First-principles data

[r2SCAN] Na2Sr2Ti4VSi2O16(PO4) (space group Pc): low-frequency dielectric constant = 16.8
[r2SCAN+rVV10] Na2NiP2 (space group Cmcm): low-frequency dielectric constant = 19.8
[r2SCAN+rVV10] Ga2KNaSe4 (space group I422): low-frequency dielectric constant = 13.8
[HSE06] F3In (space group R-3c): low-frequency dielectric constant = 5.5
[r2SCAN] 2H-LiNbS2: low-frequency dielectric constant = 14.7
[r2SCAN+rVV10] HfRaS3 (space group P63/mmc): low-frequency dielectric constant = 42.0
[r2SCAN] KCu3S2 (space group C2/m): low-frequency dielectric constant = 12.5
[r2SCAN+rVV10] CsI3Pb (space group Cmcm): low-frequency dielectric constant = 16.1